We ran r2SCAN ΔSCF on r2SCAN+rVV10 geometries on a Cl atom (bonded to Hf of the surface) of reacted Cl2 (split into Cl (on Hf) and Cl (on O)) on bare monoclinic HfO2(001) (coverage 0.95 per nm²) (remark: not checked against measurements; the surface is metastable, as it has a lower form; other products may be lower) and found that its Cl 2p3/2 core-level shift (CLS) from Cl bonded to Cl in the free Cl$_{2}$ molecule is -3.85 eV, its chlorine 2p3/2 binding energy shift excluding final-state relaxation (measured from Cl bonded to one neighbouring Cl in Cl$_{2}$ vapour) is -1.89 eV and its final-state term of the Cl 2p3/2 CLS (ref. Cl bound to Cl in gas-phase Cl$_{2}$) is -1.96 eV.
We ran r2SCAN on r2SCAN+rVV10 geometries on a C atom (in a molecule with no bond to the surface; bonded to 3 H and N; C-N 1.46 Å) of intact adsorbed Sn(NMe2)4 on α-cristobalite SiO2(101) with 2.4 OSiMe3 and 2.4 OH per nm² (coverage 0.61 per nm²) (remark: one of several forms of this termination; at best metastable, as a reacted form is lower) and found that its net Bader charge of the carbon atom in the ground state is 0.37 e, its final-state Bader charge of C, including the core-hole charge is -0.77 e and its gain in QTAIM electron population of the adsorbate due to the core hole (exaggerates the charge transfer) is 0.06.
When the aqueous cleavage of the Ga-O bond of Ga(OH)2(H2O)-OZn(OH)(H2O)2 (a cluster model of an oxide of In, Ga, Zn or Sn, such as IGZO or ITO) by HF with H3O⁺ (microsolvated by 3 additional H2O, c(preassociated etchant) = 1 mol/L, entering ligand first adds to the metal center) is calculated with ωB97M-V/SMD//B3LYP-D4 (remark: this method missed its lab check; the change with temperature is unreliable; the metal has fewer neighbors than in many solids, so may react far more easily than its film; the metal may hold too few waters; ωB97M-V's barriers on metals are below measured ones; forms with a further bridge, which can be much lower, were left out), the ΔG‡ at 80 °C (maximum rise in G from the reactants or any prior minimum) is 55.4 kJ mol⁻¹ and the log10 of the pseudo-first-order Eyring rate constant per bond in s⁻¹ at 80 °C and 1 mol/L preassociated etchant is 4.7.
When antipolar orthorhombic (Pbca) HfO$_{2}$ doped with 6.25 cat.% Y, charge-compensated by oxygen vacancies on 1.56% of the O sites (in-plane lattice fixed to the polar phase's (111) plane at +2% biaxial strain, most stable orientation of this phase, one Hf$_{30}$Y$_{2}$O$_{63}$ special quasirandom structure) is calculated with r2SCAN+rVV10, the average Bader charge per Y atom is 2.26 e, the average Bader charge per Hf atom is 2.73 e and the average Bader charge per O atom is -1.37 e.
We ran DD-PBE0 on HSE06 geometries on a vanadium dopant on a Ga site in IGZO in P2/m (Ga and Zn ordered in rows, charge 0, spin 1, about Cs symmetry, nucleus: Ga with 5 O at 1.87 to 2.17 Å, 3.32 Å from the atom with the most spin, mean of 2 alike) (remark: the isotropic part lacks core polarization) and found that its ⁶⁹Ga isotropic hyperfine coupling is 7.07 MHz and its axial hyperfine coupling constant b of ⁶⁹Ga (with A∥ = a + 2b) is 0.61 MHz.
When an O atom (bonded to 3 In and 1 Zn; 3.58 Å from the defect) at interstitial H (charge -1; as a hydroxyl; nearest metals Zn at 2.4 Å, In at 2.4 Å, Zn at 2.4 Å, In at 2.5 Å and Zn at 2.9 Å) in amorphous InGaZnO_x (In/Ga/Zn molar ratio 5/1/6) is calculated with r2SCAN meta-GGA (remark: not checked against measurements; a learned potential made the glass; the structure isn't a minimum in HSE06; it may ionize in a larger cell; metals trap two of the electrons, and in HSE06 such forms are almost never as stable as charge +1; without the cell's charged background, about 0.2 eV higher per unit of positive charge; with the core hole its sign may differ), the initial-state ΔBE(O 1s) vs. the O mean in the defect-free film is -0.07 eV and the initial-state ΔBE(O 1s) vs. the same atom without the defect is 0.09 eV.
When a bilayer of GaSe-type GaInTe2 (Te-Ga-In-Te from the bottom) on GaSe-type GaInTe2 (Te-In-Ga-Te from the bottom) in AbbA BccB stacking (bottom-up stacking notation, uppercase anions) is calculated with DFT-LDA (remark: not checked against measurements), the E$_{VBM}$ − E$_{vac}$ (top side) is -5.168 eV and the E$_{C}$ − E$_{vac}$,top is -4.417 eV.
We ran rev-vdW-DF2 on Mo(acac)3 adsorbed on Mo(110) precovered with 9.1 O per nm² (1.75 nm² cell, acac: acetylacetonate) and found that its minimum Mo(ads)-Mo(surf) bond distance is 2.63 Å, its nearest-neighbour O_ads–Mo_surf distance is 2.11 Å, its nearest-neighbour C_ads–Mo_surf distance is 2.38 Å, its d$_{max}$(C-C) within the adsorbate is 1.52 Å, its r$_{max}$(Mo–O), adsorbate-internal bonds is 2.13 Å and its r$_{max}$(C–O), adsorbate-internal bonds is 1.41 Å.